First-principles data

PBEsol gives the Hf_Zr defect in tetragonal Zr2PdNi3In2 [No. 115] (substituted fraction x = 1/8) a N(E) within ~0.4 eV of E_F of 0.693 states/eV per atom.
rVV10 predicts that Mo3VS5Se3 [P3m1] has a N(E) within ~0.4 eV of E_F of 0.150 states/eV per atom, a spin polarization ratio near the Fermi energy of -30.59 % and a highest spin moment of any atom of 0.751 μB.
PBEsol predicts that MgGa12 [Im-3] has a N(E) within ~0.4 eV of E_F of 0.391 states/eV per atom.
HSE06 predicts that the Se_i⁰ defect in orthorhombic La3GeSe2 [No. 71] (supercell size: 30 atoms) has a N(E) within ~0.4 eV of E_F of 0.267 states/eV per atom.